r2SCAN with HSE06 band edges run on Ga3AlP4 (I-42m), Si on Ga's site, site 2a at 0 0 0 finished: trap level Et − Ev (0/+) = 2.24 eV, trap depth Ec − Et (0/+) = 0.04 eV
r2SCAN+rVV10 with HSE06 band edges run on GaTeF (Pm), Co on Ga's site, site 1b at 0.14 0.5 0.52, in the growth that favours it most finished: defect formation energy of the +2 charge state for EF at the valence band edge = 2.14 eV, defect formation energy of the +1 charge state for EF at the valence band edge = 1.55 eV, defect formation energy of the 0 charge state for EF at the valence band edge = 1.85 eV, defect formation energy of the -1 charge state for EF at the valence band edge = 2.52 eV, defect formation energy of the -2 charge state for EF at the valence band edge = 5.29 eV
r2SCAN+rVV10 run on orthorhombic Ba3SiS5(010) surface (Pnma), Ba termination above S finished: vertical relaxation of surface barium (negative towards the centre of the slab) = -0.41 angstrom
HSE06 run on quartz (silicon(IV) oxide) (P3_221), Mg at the Si position adjacent to Na in an interstitial position (Mg(Si)–Na(i)) (remark: the host may rearrange around Mg_Si–Na_i(+1)) finished: trap level Et − Ev (0/+) = 1.78 eV, trap depth Ec − Et (0/+) = 6.00 eV
HSE06 run on KNaGeO3 (Pna21), (100) surface, ending in Na (out of KNaGeO) over O, KGeO (out of KNaGeO), O, O and KNaGeO, from the bulk band edges finished: E_vac − E_CBM = 0.5 eV
r2SCAN run on tetragonal SrCu3O4(110) surface (P4/mmm), Cu2O2 termination above SrCuO2 and, on the other side, SrCuO2 termination above Cu2O2 finished: averaged surface energy E_surf = 1.16 J/m², isotropic part of the mean tensile surface stress = 2.5 N/m
HSE06 run on Sn0.881Hf0.119O2 (P4_2/mnm), randomly mixed alloy finished: calculated energy gap = 3.2 eV
r2SCAN+rVV10 with HSE06 band edges run on orthorhombic Ba2MgAs2 (Cmc2_1), Ba self-interstitial (Ba(i)), at the defect's most favorable μ limit (remark: further charges may be stable) finished: formation energy (EF = Eg/2) = 1.18 eV